| formula | case | method | remark | energy relative to the polar Pca21 phase [meV per formula unit] |
|---|---|---|---|---|
| monoclinic (P21/c) Hf0.5Zr0.5O2 with Se on 3.12% of the anion sites | stress-free, one quasi-random Hf16Zr16O62Se2 cell | r2SCAN+rVV10 | not checked against measurements | -53.0 |
| V,N-codoped t-ZrO2 (P42/nmc) with 12.5% V on the cation sublattice and 6.25% N on the anion sublattice | stress-free, one quasi-random Zr28V4O60N4 cell | DFT (LDA) | the same calculation in r2SCAN+rVV10 missed its lab check; the polar phase is strongly distorted; a more distorted form of the stress-free polar phase is lower; the tetragonal cell is distorted, and is tetragonal only on average | -23.8 |
| (Y, W):HfO2, antipolar orthorhombic Pbca, Y/(all cations) = 12.5%, W/(all cations) = 6.25% | stress-free, one quasi-random Hf26Y4W2O64 cell | HSE06 on r2SCAN+rVV10 geometries | not checked against measurements | -2.1 |
| dual cation-doped m-ZrO2 (P21/c) with Y on 12.5% and Ge on 6.25% of cation sites and charge-compensating vacancies on 3.12% of O sites | stress-free, one quasi-random Zr26Y4Ge2O62 cell | DFT-PBEsol | not checked against measurements; the polar phase is strongly distorted | -14.6 |
| (Mg, Ta):Hf0.5Zr0.5O2, antipolar orthorhombic Pbca, Mg/(all cations) = 6.25%, Ta/(all cations) = 12.5% | stress-free, one quasi-random Hf13Zr13Ta4Mg2O64 cell | DFT (LDA) | not checked against measurements | -11.6 |
| antipolar orthorhombic (Pbca) Hf0.25Zr0.75O2 with Sr on 6.25% of the cation sites and compensating vacancies on 3.12% of the O sites | stress-free, one quasi-random Zr23Hf7Sr2O62 cell | DFT (LDA) | not checked against measurements | -18.9 |
| Al/W co-doped tetragonal HfO2 (P42/nmc) with 12.5% Al and 6.25% W on the cation sites | stress-free, one quasi-random Hf26Al4W2O64 cell | r2SCAN+rVV10 | this method missed its lab check; the tetragonal cell is distorted, and is tetragonal only on average | -39.2 |
| Ga-doped orthorhombic Pbcn Hf0.75Zr0.25O2 with 6.25% of cation sites doped and charge-compensating O vacancies on 1.56% of O sites | stress-free, one quasi-random Hf23Zr7Ga2O63 cell | DFT-r2SCAN | not checked against measurements | 30.9 |
| Ca/W co-doped tetragonal Hf0.5Zr0.5O2 (P42/nmc) with 3.12% Ca and 3.12% W on the cation sites | stress-free, one quasi-random Hf15Zr15CaWO64 cell | DFT (LDA) | the same calculation in r2SCAN+rVV10 missed its lab check | 24.8 |
| monoclinic Hf0.5Zr0.5O2, space group P21/c, with Si on 3.12% and Ce on 3.12% of cation sites | stress-free, one quasi-random Hf15Zr15SiCeO64 cell | r2SCAN+rVV10 | not checked against measurements | -25.8 |
| silicon and cerium co-doped o-HfO2 (Pbcn), dopant contents 6.25% Si and 6.25% Ce of cation sites | stress-free, one quasi-random Hf28Si2Ce2O64 cell | HSE06 on r2SCAN+rVV10 geometries | not checked against measurements | -5.4 |
| (Y, Mo):HfO2, antipolar orthorhombic Pbca, Y/(all cations) = 6.25%, Mo/(all cations) = 3.12% | stress-free, one quasi-random Hf29Y2MoO64 cell | DFT-PBEsol | not checked against measurements | -15.7 |
| nonpolar orthorhombic Pbcn Hf0.5Zr0.5O2 co-doped with 3.12% La on the cation sublattice and 1.56% F on the anion sublattice | stress-free, one quasi-random Zr16Hf15LaO63F cell | HSE06 on r2SCAN+rVV10 geometries | not checked against measurements | 16.4 |
| (Mg, W):ZrO2, antipolar orthorhombic Pbca, Mg/(all cations) = 3.12%, W/(all cations) = 3.12% | stress-free, one quasi-random Zr30MgWO64 cell | DFT-r2SCAN | not checked against measurements | -9.0 |
| antipolar orthorhombic (Pbca) ZrO2 with Si on 3.12% of the cation sites and Ti on 3.12% of the cation sites | stress-free, one quasi-random Zr30SiTiO64 cell | DFT-r2SCAN | not checked against measurements; the polar phase is strongly distorted | 14.5 |
| monoclinic (P21/c) Hf0.25Zr0.75O2 with Ba on 6.25% of the cation sites and compensating vacancies on 3.12% of the O sites | stress-free, one quasi-random Zr23Hf7Ba2O62 cell | DFT-PBEsol | not checked against measurements | -27.4 |
| P21/c monoclinic ZrO2 with cation-site Y (6.25%) and anion-site Cl (3.12%) | stress-free, one quasi-random Zr30Y2O62Cl2 cell | HSE06 on r2SCAN+rVV10 geometries | not checked against measurements | -62.4 |
| (La, W):ZrO2, antipolar orthorhombic Pbca, La/(all cations) = 6.25%, W/(all cations) = 3.12% | stress-free, one quasi-random Zr29La2WO64 cell | r2SCAN+rVV10 | not checked against measurements | -15.0 |
| Hf0.5Zr0.5O2 in the monoclinic P21/c structure, La content 6.25% of cation sites, oxygen-vacancy content 1.56% compensating and 1.56% uncompensated, per oxygen site | stress-free, one quasi-random Hf15Zr15La2O62 cell | HSE06 on r2SCAN+rVV10 geometries | not checked against measurements | -35.4 |
| Mg/Mo co-doped tetragonal HfO2 (P42/nmc) with 6.25% Mg and 6.25% Mo on the cation sites | stress-free, one quasi-random Hf28Mg2Mo2O64 cell | HSE06 on r2SCAN+rVV10 geometries | the same calculation in r2SCAN+rVV10 missed its lab check; the tetragonal cell is distorted, and is tetragonal only on average | 15.3 |
| tetragonal (P42/nmc) Hf0.5Zr0.5O2 with Sr on 3.12% of the cation sites, compensating vacancies on 1.56% of the O sites and uncompensated vacancies on 1.56% of the O sites | stress-free, one quasi-random Zr16Hf15SrO62 cell | r2SCAN+rVV10 | this method missed its lab check; the tetragonal cell is distorted, and is tetragonal only on average | 21.6 |
| Y/V co-doped tetragonal HfO2 (P42/nmc) with 3.12% Y and 3.12% V on the cation sites | stress-free, one quasi-random Hf30YVO64 cell | HSE06 on r2SCAN+rVV10 geometries | the same calculation in r2SCAN+rVV10 missed its lab check; the tetragonal cell is distorted, and is tetragonal only on average | 26.1 |
| t-HfO2:Na (P42/nmc) with 6.25% Na on the cation sublattice and 4.69% charge-compensating V_O on the O sublattice | stress-free, one quasi-random Hf30Na2O61 cell | DFT-PBEsol | the same calculation in r2SCAN+rVV10 missed its lab check; the tetragonal cell is distorted, and is tetragonal only on average | -42.2 |
| antipolar orthorhombic Pbca ZrO2 with a terbium cation fraction of 18.8% and a compensating oxygen-vacancy concentration of 4.69% of O sites | stress-free, one quasi-random Zr26Tb6O61 cell | DFT-PBEsol | not checked against measurements; the polar phase is strongly distorted; a more distorted form of the stress-free polar phase is lower; the antipolar phase is strongly distorted; a more distorted form of the stress-free antipolar phase is lower | -10.5 |